Calculated properties

We ran HSE06@PBE on CaH12O6Br2 (No. 150) and found that its computed widest gap near the Fermi level is 5.471 eV and its computed gap between filled and empty levels is 5.471 eV.